Simulation summary

| crystal | space group | system | functional | result |
|---|---|---|---|---|
| Y2PbSnO6 | R-3 | - | DFT-PBEsol | crystallographic density D_x 6.523 g/cm3; avg. NN distance r_NN 2.156 Å; cell parameter a 5.939 Å; c-axis lattice parameter 14.99 Å; ⟨d⟩ from the Y site to its 6 NNs 2.295 Å |
| TiNbP2 | P-6m2 | at 6 GPa | DFT-PBE | crystallographic density D_x 4.589 g/cm3; avg. NN distance r_NN 2.411 Å; ⟨d⟩ from the Ti site to its 5 NNs 2.418 Å |
| LaGa6 | Pm-3m | - | DFT-r2SCAN | crystallographic density D_x 4.693 g/cm3; avg. NN distance r_NN 2.551 Å; cell parameter a 5.820 Å; ⟨d⟩ from the Ga site to its 5 NNs 2.464 Å |
| IrCo4Si10 | I4/mmm | - | DFT-PBE | crystallographic density D_x 5.883 g/cm3; avg. NN distance r_NN 2.328 Å; cell parameter a 3.807 Å; c-axis lattice parameter 27.61 Å; ⟨d⟩ from the Ir site to its 8 NNs 2.476 Å |